Crystal	System	Method	Wiberg bond order from Ga to the ligand's alcohol O	WBI_min(Ga–O_carboxyl)	Highest Ga–O(carboxyl) Wiberg bond order	Ga–hydroxido Wiberg BO	WBI_min(Ga–OH2)	Maximum Ga–OH₂ Wiberg bond index
Ga(C6H5O7)(OH)(H2O)2⁻ (aq)	octahedral, singlet, ligand bound by 1 alcohol O and 2 carboxyl O, protonated at carboxyl O; ligand, in any protonation state: citrate	ωB97M-V/SMD//B3LYP-D4 with no outer waters	0.47	0.39	0.41	0.63	0.31	0.33